Calculated properties

Formula; Symmetry; System; Theory; Remark; Result
SrAgSi3; Fmm2, orthorhombic; -; HSE06; -; volume per atom 19.7 Å3/atom
Sn2Te2S; C2/m, monoclinic; -; r2SCAN+rVV10; -; "unit-cell edge length a 7.161 angstrom; unit-cell edge length b 4.123 angstrom; unit-cell parameter c 9.997 angstrom; volumetric mass density 6.065 g/cm^3; average nearest-neighbor distance ⟨d_NN⟩ 2.891 angstrom; average bond length from S to its 6 closest atoms 2.885 angstrom"
BaOCl; C2/m, monoclinic; -; rVV10; without LO-TO splitting; ω_max(Γ) 749 cm-1
CoPdSn2; P-3m1, trigonal; constrained to the CoCuSn2 lattice; LDA; -; "electronic density of states near the Fermi level (within about 0.2 eV) 0.550 states/eV per atom; average band velocity magnitude at E_F 6.167 10⁵ m/s"